With HSE06, we obtain for P incorporated on the O sublattice in IGZO in P2/m (cation-ordered structure, O site coordinated by 3 In + 1 Zn, average distance 2.12 Å, total magnetic moment 0 μB for q = +7 and 1 μB for q = +6, metastable configuration for q = +6) (remark: it has rearranged away from the named sites; one charge is never the lowest (negative U); an unsure charge correction) a configuration coordinate displacement ΔQ for the +7/+6 transition of 4.89 amu^½ Å and a largest shift in atomic position between the relaxed +7 and +6 charge states of 0.29 Å.
With HISS, we obtain for a peroxide defect formed by hole self-trapping (charge state +2) in amorphous In-Ga-Zn-O (In:Ga:Zn = 4:2:3) (Fermi level at the conduction band minimum, against the perfect film) (remark: a learned potential made the glass; not checked against measurements, and a related check on crystals missed) a standard deviation over sites at the top of the valence band of the formation energy (charge +2) of 0.43 eV.